First-principles data

* Al4Au4Na (I422): DFT-PBEsol min. optical phonon freq. (Γ point) 38 cm⁻¹, maximum zone-center phonon frequency without the nonanalytic correction 387 cm⁻¹, frequency of Na vibrating in phase with its periodic images 84 cm⁻¹
* rhombohedral Bi2Se3 (R-3m): r²SCAN+rVV10 min. optical phonon freq. (Γ point) 40 cm⁻¹, ω_max(Γ) with LO–TO splitting 183 cm⁻¹, average polar-mode frequency ⟨ω⟩ 78 cm⁻¹
* Ta(TeO3)2Cl (R-3m): r²SCAN+rVV10 min. optical phonon freq. (Γ point) -62 cm⁻¹, ω_max(Γ) with LO–TO splitting 1033 cm⁻¹
* Rb3TaO4 (Cm): r²SCAN+rVV10 min. optical phonon freq. (Γ point) -27 cm⁻¹, ω_max(Γ) with LO–TO splitting 854 cm⁻¹
* K2CdSn4 (Imm2): r²SCAN+rVV10 min. optical phonon freq. (Γ point) 33 cm⁻¹, ω_max(Γ) with LO–TO splitting 180 cm⁻¹
* K2S2Te (Imm2): r²SCAN+rVV10 min. optical phonon freq. (Γ point) 70 cm⁻¹, ω_max(Γ) with LO–TO splitting 322 cm⁻¹
* LuTe2 (Immm): r²SCAN+rVV10 min. optical phonon freq. (Γ point) 60 cm⁻¹, maximum zone-center phonon frequency without the nonanalytic correction 180 cm⁻¹
* NbSe2Cl2 (P-1): r²SCAN+rVV10 min. optical phonon freq. (Γ point) 72 cm⁻¹, ω_max(Γ) with LO–TO splitting 355 cm⁻¹